We ran DFT-LDA on As substituting for Se in a sheet of Al2SeS (1 in 9) (remark: doubtful) and found that its M_tot per cell is 1 Bohr magnetons.